First-principles data

When the Zr-Ta-Co-Ni compound ZrTaCoNi3 [No. 9] is calculated with SevenNet-0 (machine-learned potential), the volume is 13.4 Å³ per atom.

We ran DFT (PBEsol) on In3GeBi [P21/m] and found that its volume is 25.6 Å³ per atom.